Computed values

PBEsol run on LaY₂Fe₄Ni₅ (space group C2) finished: spin polarisation near the Fermi level = -46.29 %, largest spin moment on one atom = 2.195 μB, energy of mixing from LaY2Ni9 and LaY2Fe9 in the R-3m structure = 31.59 meV/atom
PBEsol run on K₆Na₆Pt₆SbTe₁₁ (space group Cm) finished: calculated gap between filled and empty levels = 0.000 eV
LDA run on TiPt₇ (space group C2/m) finished: density of states within about 0.4 eV of the Fermi level = 0.847 states/eV per atom
r²SCAN run on KLiCu₂Br₄ (space group I222), lithium-site magnesium, 1 out of 4 finished: calculated widest gap near the Fermi level = 1.914 eV, calculated gap between filled and empty levels = 0.000 eV
r²SCAN run on BaYZn₂Ge₂ (space group P6₃/mmc), neutral hydrogen interstitial, cell size N_atoms = 36 finished: density of states within about 0.4 eV of the Fermi level = 0.427 states/eV per atom
HISS run on ScCu3Ga2 (space group P63/mmc), (10-10) surface, 3.6 Å film finished: work function = 4.09 eV
PET-OMAD-S (machine-learned potential) run on Sc₆ZnSb₂ (space group P6̄2m), neutral zinc-on-antimony antisite, 27-atom supercell, referenced to the pure elements finished: formation energy = 2.10 eV
optPBE-vdW run on YScAsTe (space group R3m), (11-20) surface, 4.0 Å film (remark: doubtful: it includes the strain energy of another functional's geometry) finished: surface energy = 0.98 J/m2